Simulation summary

1. monoclinic MoO2 in P21/c: DFT-PBEsol E_f -2.02 eV/atom [observed: formation enthalpy -588.9 kJ/mol (298 K)]